First-principles data

Crystal & Case & Method & Remark & Energy of the heaped or upright form less the flat-lying form [eV] \\
\hline
3-atom iridium nucleus on the clean TiN(100) surface & not reacted with the substrate & r2SCAN+rVV10 & this method missed its lab check & -0.21 \\
6-atom Cu cluster on bare Si0.5Ge0.5(100), with buckled dimers (p(2×2)) & not reacted with the substrate & r2SCAN+rVV10 & this method missed its lab check; an atom lies within the surface & 0.25 \\
6-atom Bi cluster on Si(100)-(2×1):H with one H on each dimer atom & not reacted with the substrate & rev-vdW-DF2 & the same calculation in r2SCAN+rVV10 missed its lab check; the flat form isn't level & -1.79 \\
a 4-atom Sn cluster on bare α-Al2O3(0001) & unreacted with the surface & rev-vdW-DF2 & the same calculation in r2SCAN+rVV10 missed its lab check; the flat form isn't level & 0.49 \\
6-atom Rh cluster on the Ta(110) surface & not reacted with the substrate & r2SCAN+rVV10 & this method missed its lab check & 3.45 \\
a 3-atom Ir cluster on bare β-Mo2N(001) & unreacted with the surface & PBEsol & the same calculation in r2SCAN+rVV10 missed its lab check; rests on an intact structure that is metastable against reacting with the surface & 0.35 \\
3-atom Ag cluster on Ru(0001), with a full layer of H in fcc hollows & not reacted with the substrate & RPBE & the same calculation in r2SCAN+rVV10 missed its lab check & -0.27 \\
graphene-supported Fe_5 cluster & not reacted with the substrate & rev-vdW-DF2 & the same calculation in r2SCAN+rVV10 missed its lab check & -1.31 \\
a 6-atom Cu cluster on monolayer h-BN & unreacted with the surface & PBEsol & the same calculation in r2SCAN+rVV10 missed its lab check; the flat form isn't level & -0.39 \\
a 4-atom Ti cluster on bare TiC(100) & unreacted with the surface & RPBE & the same calculation in r2SCAN+rVV10 missed its lab check; rests on an intact structure that is metastable against reacting with the surface & 1.20 \\
6-atom Ir cluster on α-cristobalite SiO$_{2}$(101) with 4.9 F per 100 Å² & not reacted with the substrate & HSE06+D3(BJ)//r2SCAN+rVV10 & the same calculation in r2SCAN+rVV10 missed its lab check; rests on an intact structure that is metastable against reacting with the surface; the program warned about an electronic state; the flat form isn't level & -1.31 \\
a 5-atom Au cluster on θ-TaN(0001), with a full layer of NH in the places of the next N & unreacted with the surface & RPBE & the same calculation in r2SCAN+rVV10 missed its lab check; a larger cell may hold a lower, longer shape; the program warned about an electronic state; an idealized termination & 0.50 \\